Computed values

Calculations on melt-quenched amorphous Zr0.64Ti0.36O2 with r2SCAN+rVV10 (remark: a learned potential made the glass) yield a harmonic phonon specific heat at 100 K of 0.191 J/(g K), a harmonic phonon specific heat at 150 K of 0.309 J/(g K), a harmonic phonon specific heat at 200 K of 0.401 J/(g K), a harmonic phonon specific heat at 250 K of 0.469 J/(g K), a harmonic phonon specific heat at room temperature of 0.519 J/(g K) and a harmonic phonon specific heat at 400 K of 0.582 J/(g K).